DFT results

La4Re6O19 (#197) by r2SCAN meta-GGA -> sizes of spin moments (with spin-orbit coupling, Re) 0.31 μB
Cs3Ce2AcS6 (#12) by r2SCAN+rVV10 -> sizes of spin moments (with spin-orbit coupling, Ce) 0.99 μB
Cs2TlNi2F7 (#139) by r2SCAN+U -> sizes of spin moments (with spin-orbit coupling, Ni) 1.74 μB
CrIrO4 (#65) by r2SCAN+U -> sizes of spin moments (with spin-orbit coupling, Cr) 2.22 μB, sizes of spin moments (with spin-orbit coupling, Ir) 0.36 μB, net spin moment (with spin-orbit coupling) 1.77 μB per formula unit